Computed values

With r²SCAN, we obtain for substitutional Nb on the Sr site in cubic strontium titanate (Pm-3m, no. 221) (remark: the spin is unsure) a unpaired electrons (charge +3) of 0.0, a unpaired electrons (charge +2) of 1 and a local moment on the Nb atom (charge +2, in its PAW sphere) of 0.73 μB.

With ωB97M-V//r²SCAN+rVV10, we obtain for the reaction Zn(C2H5)2(g) + NH2* → NH(ZnC2H5)* + C2H6(g) (exchange with a surface group; the two bonds swap partners) at a surface Ga atom on otherwise adsorbate-free GaN(10-10) surface (co-adsorbed H on an adjacent N, slab supercell with 1.32 nm² surface area per side) (remark: not checked against measurements; a barrierless path may exist; a higher saddle may lie on the way; the saddle covers only a later part of the step; the saddle covers only part of the step) a reverse barrier (from the adsorbed products) of 0.59 eV.

With r²SCAN+rVV10, we obtain for a cluster of 5 Al atoms on the bare TaC(100) surface (minimum-energy piled-up or vertical arrangement) a shortest Al-Al distance within the cluster of 2.64 Å, a shortest distance to a surface C atom of 2.02 Å, a net Bader charge on the cluster of 2.51 e, a net Hirshfeld spin moment on the cluster of 0.0 μB and an adhesion energy against the free cluster frozen in this shape (positive if bound) of 9.63 eV.

With r²SCAN, we obtain for substitutional Na on the Mo site in Mo3Al (Pm-3n, no. 223) (element-rich limits at μi = μi(pure element) or where a vacancy formation energy reaches zero, other compounds neglected) (remark: not checked against measurements) a solution energy (Mo-rich, Na from bulk Na) of 3.89 eV and a solution energy (Al-rich, Na from bulk Na) of 3.54 eV.

Calculations on a slab model of the orthorhombic Pca21 Hf0.5Zr0.5O2 (100) surface (free-standing, 6 cation layers) (polar c axis, alternate Hf and Zr layers, 1 × 2 in-plane cell, bare surfaces, 1 Mg-for-Hf substitution and 1 O vacancy per 51 Å² cell, dopants in the outermost cation plane at the face that had the lower vacuum level before doping) with LDA on r²SCAN+rVV10 geometries (remark: the same calculation in r2SCAN+rVV10 missed its lab check; the doped film is only metastable with the dopants in the middle; includes a rearrangement of a face with the dopants in the middle) yield a segregation energy from the film's middle (negative if favorable) of -1.436 eV per Mg.

With r²SCAN+rVV10, we obtain for the PtSSe-on-ZrS2 bilayer, AbC AbC stacked, with the PtSSe layer ordered S-Pt-Se upward (site order bottom to top, uppercase = anion, coherently strained layers) (remark: not checked against measurements) a valence band maximum relative to the vacuum above (at 0.25 of the way from Γ to K) of -5.665 eV, a share of the valence band maximum on layer 1 from the bottom of 19 %, a share of the valence band maximum on layer 2 from the bottom of 81 %, a conduction band minimum relative to the vacuum above (at M) of -4.718 eV, a share of the conduction band minimum on layer 1 from the bottom of 99 % and a share of the conduction band minimum on layer 2 from the bottom of 1 %.

Calculations on the etch step (*Ge)GeH2Cl + HCl(g) → *GeH + GeH2Cl2(g) (HCl breaking the last Ge-Ge back bond) on slab of Ge(111) whose top-layer atoms are each capped with one H (1.25 nm² surface cell) with transition-state theory on RPBE//r²SCAN+rVV10 (remark: r2SCAN+rVV10 missed its lab check on barriers) yield a log10 of the rate of crossing the barrier in s⁻¹ (from the gas at 1 Torr, per free site, 25 °C) of -28.7, a log10 of the rate of crossing the barrier in s⁻¹ (from the gas at 1 Torr, per free site, 250 °C) of -15.0 and a log10 of the rate of crossing the barrier in s⁻¹ (from the gas at 1 Torr, per free site, 600 °C) of -7.6.

With HSE06, we obtain for substitutional O on the As site in Al4Sb3As (P-43m, no. 215) (atomically ordered alloy) a distance from the O atom to its nearest neighbour, Al (charge +1) of 1.93 Å, a displacement of the O atom from the lattice site (charge +1) of 0.67 Å, a distance from the O atom to its nearest neighbour, Al (charge -1) of 1.86 Å and a displacement of the O atom from the lattice site (charge -1) of 0.89 Å.

Calculations on an In atom (bonded to 4 O; 3.87 Å from the defect) at an O vacancy with one H 2.4 Å away (charge -1; as H on metal; the missing O was bonded to 2 In and 2 Zn; the metals nearest to the vacant site are In at 1.8 Å, Zn at 2.2 Å, In at 2.4 Å, Zn at 2.4 Å and Zn at 3.5 Å) in non-crystalline In-Zn oxide of metal composition In:Zn = 1:2 with r²SCAN (remark: such values missed their lab check, which had only other elements; a learned potential made the glass; it may ionize in a larger cell; metals trap two of the electrons, and in HSE06 such forms are almost never as stable as charge +1) yield a quadrupole coupling C_Q of ¹¹⁵In of 238 MHz and a field-gradient asymmetry η of 0.22.

With HSE06, we obtain for substitutional Mn on the Ti site in anatase (titanium dioxide) (charge +1, spin 2, about Cs symmetry, nucleus: O with 1 Mn at 1.94 Å and 2 Ti at 2.10 to 2.32 Å, 1.94 Å from the atom with the most spin) (remark: a lower, rearranged state exists; a state with opposed spins is lower; the ground state is unsure) a principal ¹⁷O hyperfine value (smallest in size) of 16.4 MHz, a principal ¹⁷O hyperfine value (middle in size) of 19.7 MHz, a principal ¹⁷O hyperfine value (largest in size) of -77.8 MHz and a core-polarization part of the isotropic ¹⁷O hyperfine coupling of 27.7 MHz.

With RPBE on r²SCAN geometries, we obtain for Cd migration by the vacancy mechanism in ZrC (Fm-3m) (on C's site, paired with a vacancy of C) (remark: the same calculation in r2SCAN missed its lab check) an activation energy of diffusion at a fixed vacancy concentration of 3.01 eV.

Calculations on the etch step (*O)2Si(OH)2 + HF(g) → (*O)SiF(OH)2 + *OH (HF breaking the Si-O back bond, with a neighbouring group of the surface as the proton's relay) on OH-covered amorphous SiO2 (4.1 nm⁻²) (at one SiO₄ unit with initial-state Si–O distances of 1.60, 1.63, 1.64 and 1.64 Å, lateral cell area 1.45 nm²) with ωB97M-V//r²SCAN+rVV10 with a CCSD(T) cluster correction (remark: r2SCAN+rVV10 missed its lab check on barriers; one patch of a glass that a learned potential made; one site of one small amorphous model; the surface is metastable, as it has a lower form) yield an activation barrier (from the adsorbed state) of 2.26 eV.

Calculations on an Al atom (bonded to 2 H at 1.75 to 1.87 Å and 4 O at 1.84 to 1.91 Å; bonded to the added H; 0.3 Å into the amorphous Al2O3 from the interface) at an O vacancy with added 2 H (charge 0; 1.3 Å into the amorphous Al2O3 from the interface) in a stack of amorphous SiO2 capped with amorphous Al2O3 with HSE06 ΔSCF (remark: atoms' shifts narrowly missed their lab check; one small model of the interface; the frozen core made Al's shifts 12% off in test molecules) yield a core-level Al 2p binding-energy shift (relative to the same atom without the defect) of 0.00 eV.

Calculations on substitutional Bi on the Si site in sinoite (disilicon dinitride oxide) (total magnetization (μB): 0 for q = -1, 1 for q = -2) with DD-r²SCAN (remark: it has rearranged away from the named sites; one charge is never the lowest (negative U); such values missed their lab check) yield a relaxation energy (charge -1, from the geometry of charge -2) of 1.35 eV, a Huang Rhys factor (charge -1, from the geometry of charge -2) of 62, an effective phonon energy (charge -1, along the -1/-2 configuration coordinate) of 18 meV, a relaxation energy (charge -2, from the geometry of charge -1) of 1.36 eV, a Huang Rhys factor (charge -2, from the geometry of charge -1) of 84 and an effective phonon energy (charge -2, along the -1/-2 configuration coordinate) of 14 meV.

With r²SCAN with a full core hole, we obtain for an O atom (neighbours Ga at 1.85 Å (which has 4 O), Ga at 2.00 Å (6 O), Zn at 2.04 Å (4 O), Zn at 2.18 Å (3 O); 2.87 Å from the defect) at an O vacancy (charge 0; the missing O was bonded to 1 Ga and 2 Zn; nearest metals Zn at 1.4 Å, Ga at 1.7 Å, Zn at 1.9 Å, Ga at 3.1 Å and Ga at 3.4 Å) in non-crystalline Ga-Zn oxide of metal composition Ga:Zn = 1:1 (remark: such values missed their lab check; a learned potential made the glass) a shift of the onset of the O K-edge absorption (relative to the same atom without the defect) of -0.36 eV and a shift of the centroid of the O K-edge absorption (relative to the same atom without the defect) of 0.00 eV.

Calculations on a H–Al defect pair (H_i–Al_Hf) in polar orthorhombic hafnium oxide (Pca2_1, no. 29) (charge +1, spin 1/2, about C1 symmetry, nucleus: Hf with 7 O at 2.05 to 2.26 Å, 2.13 Å from the atom with the most spin) with r²SCAN on HSE06 geometries (remark: a lower, rearranged state exists; the electron may be partly the host's own; the isotropic part lacks core polarization) yield an isotropic ¹⁷⁷Hf hyperfine coupling a of -13.2 MHz and an axial ¹⁷⁷Hf hyperfine coupling b (A∥ = a + 2b) of -0.30 MHz.